Simulation summary

Task: estimate the r2SCAN meta-GGA result for neutral interstitial hydrogen in HfTaC₂ (R3̄m) (28-atom host supercell).
Answer: maximum host-atom displacement 0.125 Å

Task: estimate the r2SCAN meta-GGA result for neutral interstitial lithium in Ga₅BAs₆ (Cm) (72-atom host supercell).
Answer: maximum host-atom displacement 0.142 Å

Q: What does r2SCAN meta-GGA give for the neutral ruthenium self-interstitial in Ca₂RuIr₃Si₄ (P4̄m2) (40-atom host supercell)?
A: The maximum host-atom displacement is 0.922 Å.

Q: What does r2SCAN meta-GGA give for a neutral H interstitial in ScFe5Ga7 (Imm2) (26-atom cell)?
A: The maximum host-atom displacement is 0.108 Å.

Q: What does r2SCAN meta-GGA give for the neutral strontium self-interstitial in ordered Ba₀.₅Sr₂.₅Mg₂ (P4/mmm) (40-atom host supercell)?
A: The maximum host-atom displacement is 1.775 Å.

Q: What does r²SCAN+D3(BJ) give for a neutral Cu interstitial in HfZrSn2S8 (P2/m) (24-atom cell)?
A: The maximum host-atom displacement is 0.272 Å.

Q: What does r2SCAN meta-GGA give for neutral interstitial hydrogen in In₅Al (Cmmm) (36-atom host supercell) (remark: doubtful: the cells may differ in a second way, such as a distortion that only some of them made, so their differences needn't come from the stated change)?
A: The maximum host-atom displacement is 1.056 Å.

Task: estimate the r2SCAN meta-GGA result for neutral interstitial hydrogen in HfAuAg (I4mm) (27-atom host supercell).
Answer: maximum host-atom displacement 0.265 Å